Task: estimate the RPBE on rescaled rev-vdW-DF2 geometries result for Al in place of one Si atom in the top plane of the Co/Si-terminated CoSi(100) surface (remark: the same calculation in rev-vdW-DF2 missed its lab check on pure metals).
Answer: segregation energy relative to the equivalent site 4.4 Å below the surface (negative if this site is favored) 0.17 eV

Task: estimate the DFT-HSE06 result for tetragonal (P42/nmc) Hf0.5Zr0.5O2 doped with Y on 6.25% of the cation sites, with compensating vacancies on 1.56% and uncompensated vacancies on 1.56% of the O sites (fully relaxed, single Hf15Zr15Y2O62 SQS) (remark: not checked against measurements).
Answer: average high-frequency dielectric constant ε∞ 4.69

Task: estimate the DFT-r2SCAN result for Cu at the Σ11 (332)[1-10] symmetric tilt grain boundary in bcc Mo (on a Mo site at a distance of 0.7 Å from the grain boundary plane, 1 solute atom per 0.93 nm² of boundary) (remark: this method missed its lab check).
Answer: segregation energy ΔE_seg from a bulk Mo substitutional site (negative if bound) -1.10 eV

Task: estimate the ωB97M-V//ωB97X-D3(BJ) result for gaseous As(vinyl) (name: vinylarsenic).
Answer: cation energy change on optimisation from the neutral molecule's geometry -0.07 eV and energy of the optimised anion relative to the vertically formed anion -0.05 eV

Task: estimate the rev-vdW-DF2//r²SCAN+rVV10 result for the reaction [C2H3O2]* + MoO2Cl2 → Cl* + [C2H3O2]MoO2Cl* at a full inhibitor layer of acetic acid (bound by AcOH + OH* → C2H3O2* + H2O; 5.4 per nm²), less one molecule per cell, on amorphous Al2O3 with 7.2×10¹⁴ OH/cm² (A = 1.11 nm² per cell) (remark: not checked against measurements; one patch of a glass that a learned potential made; the reference layer relaxed to a lower form; the slab has a lower form).
Answer: TS energy relative to separated reactants 0.47 eV, activation energy Ea referenced to the adsorbed state 1.36 eV and final-state energy with products adsorbed, relative to reactants at infinite separation 0.08 eV

Task: estimate the HISS result for threefold-coordinated Si atom bonded to two N and one O, close to the Si2N2O/Si(001) interface (3.5 Å into the amorphous Si2N2O from interface 1, total charge 0, reaction: Si• + HF → Si-F + H) (remark: one path at one site in one model; the released atom ends up bonded, not free; an end point may not be fully relaxed; not checked against measurements).
Answer: IS energy referenced to the separated reactants, neutral dangling bond and gas-phase HF 0.06 eV, transition-state energy relative to the isolated neutral dangling bond and gas-phase HF 1.12 eV, energy of the final state with respect to the neutral dangling bond plus free HF -0.45 eV and reaction energy ΔEr with non-interacting reactants and non-interacting products -0.80 eV

Q: What does r²SCAN on r²SCAN+rVV10 geometries give for reacted HfI4 (split into HfI3 (on Hf and O) and I (on Hf)) on hydroxylated monoclinic HfO2(-111), with 2.3 terminal OH and 2.3 bridging OH per nm² (coverage 0.76 per nm²) (remark: other products may be lower)?
A: The adsorption-induced vacuum level shift ΔE_vac (relative to the surface without adsorbate) is 1.00 eV.

Q: What does r²SCAN-D4//ωB97X-D3(BJ) give for gas-phase TaH2F2 fragmenting into TaH2F and atomic fluorine (remark: not checked against measurements)?
A: The D_0 is 6.70 eV.

Q: What does DFT (LDA) give for polar orthorhombic (Pca21) HfO2 with Al on 6.25% of the cation sites and Nb on 6.25% of the cation sites (stress-free, one quasi-random Hf28Al2Nb2O64 cell, uniform polarization reversal with oxygen crossing the cation planes, through Pbcm) (remark: not checked against measurements)?
A: The switching barrier Eb is 150.1 meV per formula unit, the energy difference between the reversed and initial states at fixed dopant positions is 2.8 meV per formula unit and the half of the polarisation reversal 2P_s along the c-axis is 71.9 μC cm⁻².

Q: What does ωB97M-V//ωB97X-D3(BJ) give for gaseous GaCl3(SMe2) (name: trichloro(dimethyl sulfide)gallium)?
A: The S 3p character of the vertically ionized orbital is 54 %, the Cl 3p character of the vertically ionized orbital is 35 %, the H 1s character of the vertically ionized orbital is 7 % and the root-mean-square radius of the orbital emptied on vertical ionisation is 2.3 Å.

Q: What does rev-vdW-DF2 give for CCCHCC adsorbed on Ru(10-11)?
A: The minimum adsorbate–surface C–Ru distance is 2.03 Å, the d_max(C-C) within the adsorbate is 1.46 Å and the C-H bond length of the adsorbed species is 1.10 Å.

Q: What does a collision-limit estimate on ωB97M(2)//PBE0-D3(BJ) with Lindemann falloff give for the gas-phase reaction Al(CH3CH(CH2)CH3)2(N(CH3)2) → Al(CH3CH(CH2)CH3)2 + N(CH3)2 (remark: not checked against measurements)?
A: The log10(k_max / s⁻¹) at 300 °C in 100 Pa N2, with k_max an upper bound on the rate constant is -16.9.